At the rev-vdW-DF2 level, atomic I adsorbed on Al-terminated γ-TiAl(110) precovered with 7.3 I per nm² (slab cell with a surface area of 1.37 nm²) (remark: the surface itself rearranges; the layer has a lower arrangement that the search missed; the search may have missed a lower arrangement of the layer; may include a further rebuilding of the surface) shows a shortest bond from adsorbate I to surface Al of 2.74 Å and a shortest bond from adsorbate I to surface Ti of 3.13 Å.